Calculated properties

Si3H8 on Si-terminated CoSi2(111) with 5.4 Co atoms per nm² preadsorbed (surface cell area 1.12 nm²) was studied in rev-vdW-DF2 (remark: a pose with a barely broken bond is lower; an adsorbed state may be short-lived; it may split as it lands), where its shortest Si–Co bond length between adsorbate and surface equals 2.32 Å, its shortest H–Co bond length between adsorbate and surface equals 1.53 Å, its shortest adsorbate-surface Si-Si bond length equals 2.69 Å, its longest Si–H bond in the adsorbed species equals 1.81 Å and its r_max(Si–Si), adsorbate-internal bonds equals 2.40 Å.